Crystal, System, Theory, Remark, Result
amorphous In2O3, "O atom (bonded to 3 In; 2.52 Å from the defect) at interstitial H (charge -1; as a hydroxyl; nearest metals In at 2.2 Å, In at 2.4 Å, In at 2.5 Å, In at 3.0 Å and In at 3.4 Å)", r²SCAN, "not checked against measurements; a learned potential made the glass; it may ionize in a larger cell; metals trap two of the electrons, and in HSE06 such forms are almost never as stable as charge +1; without the cell's charged background, about 0.2 eV higher per unit of positive charge; with the core hole its sign may differ", "initial-state oxygen 1s core-electron binding energy minus its mean value in the film without defects -0.79 eV; ΔEB(O 1s, initial state) with respect to the same site in the defect-free cell -0.24 eV"
β-Si3N4(0001) with 6.0 OH and 6.0 NH per nm², "reaction O-[C4H12NSi]* + Ru(EtCp)2 → O-Ru(EtCp)* + [C4H12NSi]EtCp (Ru(EtCp)2 = bis(ethylcyclopentadienyl)ruthenium) at a full inhibitor layer of bis(dimethylamino)dimethylsilane (bound by SiMe2(NMe2)2 + H* → SiC4H12N* + C2H7N; 2.0 per nm²), less one molecule per cell,, 1.50 nm² cell", HSE06-D3(BJ)//r2SCAN+rVV10, "not checked against measurements; from a constrained structure, not a true saddle; the slab has a lower form", transition-state energy referenced to the reactants at infinite separation 5.15 eV; activation barrier from the adsorbed state 6.36 eV